Formula; Space group; Case; Functional; Remark; Result
Sc2PtAs; Cmcm; -; DFT (r2SCAN); -; volume 19.8 Å³ per atom
Zr14N15; P-3m1; -; DFT (r2SCAN); -; formation energy -1.87 eV per atom
V17S32; P-3m1; -; DFT (r2SCAN); the magnetic order is undecided; "largest atomic moment 1.79 μB; magnetisation 0.28 T; lead of parallel spins over the best other order 0.0 meV per magnetic atom"
Tl3In5(OH)16F8; P-1; -; HSE06+D3; -; volume 10.6 Å³ per atom
Ba2MnTiO6; R3m; -; DFT (r2SCAN); -; volume 13.1 Å³ per atom
A15 Nb3Pt (210); -; -; DFT (r2SCAN); -; surface energy 2.60 J/m²
LiBaAl3N4 (100); P4_2/m; -; r2SCAN+rVV10; -; surface energy 1.49 J/m²
YCoNi3B; P6/mmm; -; DFT (r2SCAN); -; "shear modulus 73 GPa; Young's modulus 190 GPa"
ZrCu2As2 (01-11); P-3m1; slab: large; RPBE; -; "adsorption energy of H by RPBE 0.60 eV; adsorption energy of CO by RPBE -0.58 eV; adsorption energy of H less that of CO by RPBE 1.17 eV"
Sr5CaFe4O12; Amm2; -; r2SCAN+U; -; net magnetic moment 0.00 μB per atom
Li2Zr5N7 (001); I4/mmm; -; DFT (PBEsol); -; work function 3.43 eV
Na5Ca7Co4N12; Pm; -; DFT (PBEsol); -; formation energy -0.45 eV per atom
lithium borocarbide (LiBC); P6_3/mmc; gap: HSE06, wavelength: 589, thickness: 500; r2SCAN with independent particles and HSE06's gap; -; "spread of the onset of absorption between polarisations 0.00 eV; absorption coefficient at 589 nm 46.46 per μm; limiting solar efficiency of a film 500 nm thick 19.1 %; electronic permittivity by independent particles 9.29"
Ga14RuSiN16; Cm; -; DFT (r2SCAN); -; formation energy -0.53 eV per atom
LuRu2P2 (001); I4/mmm; -; DFT (r2SCAN); -; work function 2.30 eV
LiAuO2 (001); P4_2/mmc; -; DFT (r2SCAN); -; ionization potential 3.54 eV